Simulation summary

Compound	Space group	System	Method	Remark	Result
Si(100)-(2×1), with one H on each dimer atom	-	band of the bend of SiH bonded to three Si (4 modes per cell) at the reacting site before the step Si-H* + HfBr4 → Si-HfBr3* + HBr, 1.2 nm² cell	rev-vdW-DF2	-	intensity-weighted mean harmonic frequency 592 cm^-1
alpha-quartz SiO2	-	(Ga_Si + C_Si) complex, charge 0, C1 symmetry, local vibrational mode: the 2nd highest of 2	HSE06 at r²SCAN's lattice	its lab check passed, but had no case like this	wave number within the harmonic approximation 1441 cm^-1
monoclinic HfO2	P21/c	(Sn_Hf + C_O) complex, charge +4, at a 3-fold site of O, C1 symmetry, local vibrational mode: the 3rd highest of 3, mostly of atoms other than the defect's C	r2SCAN	its lab check passed, but had no case like this	wave number within the harmonic approximation 1087 cm^-1
hydroxylated α-Al2O3(0001), with 15.3 bridging OH per nm²	-	band of the bend of OH bonded to two Al and Hf (the lower in wavenumber of 2 such; one mode per cell) at the reacting site after the step O-H* + HfI4 → O-HfI3* + HI, 1.4 nm² cell	r²SCAN+rVV10	such values missed their lab check in r2SCAN+rVV10; the product may have lower forms	wave number (harmonic) 1083 cm^-1; harmonic vibrational frequency upon H-to-D isotopic substitution 807 cm^-1
(0001) surface of β-Si3N4 bearing 6.0 NH2 and 6.0 NH per square nanometer	-	band of the symmetric N-H stretch of weakly hydrogen-bonded NH2 bonded to Si (one mode per cell) at the reacting site after the step N-H* + SiMe2(NMe2)2 → N-SiMe(NMe2)2* + CH4, 1.5 nm² cell	r²SCAN+rVV10	such values missed their lab check in r2SCAN+rVV10; the product may have lower forms	wave number (harmonic) 3467 cm^-1; harmonic vibrational frequency upon H-to-D isotopic substitution 2506 cm^-1